Relaxed structures from a DFT study of cleavage through a sheet of interstitial N in the (100) plane of Cu (Fm-3m); 3.92 N per nm² or 1 per 4 primitive cells of the plane, neutral cell, cut between atomic planes 1.79 Å apart

They can include metastable forms, forms that only their symmetry keeps from distorting, and reference structures, such as a clean host or a free molecule. Many lattices were held, and may come from another functional. Learned potentials proposed many of the starting structures, and made any amorphous part.

A slab (32 Cu and 1 N atoms), relaxed in r2SCAN with the first 8 atoms held:
33
Lattice="5.0534 0 0 0 5.0534 0 0 0 25" pbc="T T F"
Cu 0 0 11.61
Cu 2.527 0 11.61
Cu 0 2.527 11.61
Cu 2.527 2.527 11.61
Cu 1.263 1.263 13.397
Cu 3.79 1.263 13.397
Cu 1.263 3.79 13.397
Cu 3.79 3.79 13.397
Cu 1.263 1.263 6.298
Cu 3.79 1.263 6.296
Cu 1.263 3.79 6.296
Cu 3.79 3.79 6.295
Cu 2.527 2.528 8.028
Cu 5.052 2.528 8.028
Cu 2.527 5.053 8.028
Cu 5.052 5.053 8.028
Cu 1.263 1.263 9.82
Cu 3.79 1.263 9.823
Cu 1.263 3.79 9.823
Cu 3.79 3.79 9.823
Cu 2.531 2.531 15.188
Cu 5.049 2.531 15.188
Cu 2.531 5.05 15.188
Cu 5.049 5.05 15.188
Cu 1.263 1.263 16.964
Cu 3.79 1.263 16.965
Cu 1.263 3.79 16.965
Cu 3.79 3.79 17.027
Cu 2.562 2.562 18.795
Cu 5.018 2.562 18.795
Cu 2.562 5.018 18.795
Cu 5.018 5.018 18.795
N 1.263 1.263 19.224

A periodic cell of the crystal with a sheet of the guest (Cu32N), relaxed in r2SCAN with its height free:
{"group": "C2/m", "cell": {"a": 7.147, "b": 7.147, "c": 14.854, "beta": 90.0}, "sites": [["Cu", "4i", 0.0976, 0.5, 0.9303], ["Cu", "4i", 0.1037, 0.5, 0.2027], ["Cu", "4i", 0.1181, 0, 0.2003], ["Cu", "4i", 0.122, 0, 0.4398], ["Cu", "4i", 0.1224, 0.5, 0.4391], ["Cu", "4i", 0.1323, 0, 0.6814], ["Cu", "4i", 0.134, 0.5, 0.6794], ["Cu", "4i", 0.2056, 0, 0.9231], ["Cu", "8j", 0.1121, 0.2135, 0.068], ["Cu", "8j", 0.1171, 0.2494, 0.3189], ["Cu", "8j", 0.1276, 0.2498, 0.5599], ["Cu", "8j", 0.1385, 0.2482, 0.8051], ["N", "2a", 0, 0, 0]]}

A periodic cell of the crystal with a sheet of the guest (Cu32N), relaxed in r2SCAN with its height free:
{"group": "P4/m", "cell": {"a": 5.053, "c": 14.617}, "sites": [["Cu", "2g", 0, 0, 0.1312], ["Cu", "2g", 0, 0, 0.3783], ["Cu", "2h", 0.5, 0.5, 0.1346], ["Cu", "2h", 0.5, 0.5, 0.3776], ["Cu", "4i", 0, 0.5, 0.132], ["Cu", "4i", 0, 0.5, 0.378], ["Cu", "4j", 0.2337, 0.7632, 0], ["Cu", "4k", 0.2501, 0.2501, 0.5], ["Cu", "8l", 0.2493, 0.2493, 0.2553], ["N", "1c", 0.5, 0.5, 0]]}
